Computed values

1. the aqueous cleavage of the Si-C bond of Si(OH)-CH2 at a corner of the cage Si4(CH2)6, whose other corners bear H (a cluster model of SiC) by OH⁻, 3 further explicit waters, etchant at 1 mol/L, associative path: r²SCAN-D4/SMD//B3LYP-D4 (remark: this method missed its lab check) largest free energy barrier at 25 °C measured from the reactants or any preceding minimum 130.0 kJ/mol, log10 of the pseudo-first-order Eyring rate constant per bond in s⁻¹ at 25 °C and 1 mol/L etchant -10.0
2. low-density amorphous InGaZnO₄ (4.75 g/cm³), O atom (neighbours Ga at 1.90 Å (which has 3 O), In at 2.21 Å (6 O), In at 2.23 Å (5 O), Zn at 2.35 Å (4 O); 2.82 Å from the defect) at an O vacancy holding one H (charge 0; as H on metal; the missing O was bonded to 2 In, 1 Ga and 1 Zn; nearest metals In at 1.9 Å, In at 2.5 Å, Zn at 2.6 Å, Ga at 2.9 Å and Zn at 3.4 Å): LAK on r²SCAN geometries (remark: a learned potential made the glass; it may ionize in a larger cell; this form is never the stable one in HSE06) site-projected s spin magnetisation (PAW sphere) 0.010 electrons, np↑ − np↓ within the atomic PAW sphere 0.060 electrons